Mg<sub>2</sub>ZnCdIn<sub>2</sub> in P-4m2
functional: r2SCAN meta-GGA
electronic DOS in a window of about ±0.4 eV centered on the Fermi energy: 0.329 states/eV per atom
maximum phonon frequency at Γ (simulation cell): 216.4 cm⁻¹